Simulation summary

At the r2SCAN+U level, Cu5FeO8 (space group F-43m, No. 216) shows an elastic constant (C11) of 254 GPa, an elastic constant (C12) of 158 GPa and an elastic constant (C44) of 76.4 GPa. According to r²SCAN, La8NiGa2 (space group C2/m) has a width of hyperbolic range of 0.00 eV and a mean interband ε2 from 800 to 2500 nm of 51.